Simulation summary

HISS predicts that ordered ZrCuGa0.5Al0.5 (P-6m2, hexagonal) has a DOS near EF (about ±0.2 eV) of 0.519 states/eV per atom.
GGA-PBEsol gives Mg4LaSi3 (P4/mmm, tetragonal) a DOS near EF (about ±0.2 eV) of 0.304 states/eV per atom, a G_VRH of 39.96 GPa, a Young's modulus (Voigt–Reuss–Hill average) of 99.30 GPa, an elastic stiffness coefficient c11 of 127.5 GPa, an elastic stiffness coefficient c12 of 25.97 GPa and an elastic stiffness coefficient c13 of 39.66 GPa.
WC gives LaNi2As2 (I4/mmm, tetragonal) (+0.75% biaxial strain in the (001) plane) a DOS near EF (about ±0.2 eV) of 0.481 states/eV per atom.
r2SCAN-L predicts that Sc3Ir2Ag (Cmmm, orthorhombic) has a DOS near EF (about ±0.2 eV) of 0.521 states/eV per atom.
r2SCAN+rVV10 gives Cd8Al (I4/mmm) a DOS near EF (about ±0.2 eV) of 0.309 states/eV per atom.
r2SCAN-L predicts that Ba2CaScSb2 (P-4m2, tetragonal) has a DOS near EF (about ±0.2 eV) of 1.412 states/eV per atom.
rMS-RPBEl predicts that Nb3CuN (Pm-3m, cubic) has a DOS near EF (about ±0.2 eV) of 0.857 states/eV per atom.
optB88-vdW predicts that CaRuAl2 (P4/mmm, tetragonal) has a DOS near EF (about ±0.2 eV) of 0.360 states/eV per atom and a Fermi-surface average of vF of 4.573 10⁵ m/s.
r²SCAN predicts that FePd2Cu (P4/mmm, tetragonal) has a DOS near EF (about ±0.2 eV) of 0.574 states/eV per atom, a Fermi-surface average of vF of 5.037 10⁵ m/s, a spin polarization P close to the Fermi level of -56.70 % and a highest spin moment of any atom of 3.364 μB.
vdW-DF-C09 predicts that Hf3C2N (P-3m1) (+5.4% shear strain between [0001] and [1-100]) has a DOS near EF (about ±0.2 eV) of 0.160 states/eV per atom, an E(ε) − E(0) of 23.80 meV per atom and a tangential stress of 11.80 GPa.
r2SCAN+rVV10 predicts that Ni4AgSb (C2/m) has a DOS near EF (about ±0.2 eV) of 0.796 states/eV per atom.
LAK predicts that RhNi3Al4 (Im-3m, cubic) has a DOS near EF (about ±0.2 eV) of 0.570 states/eV per atom.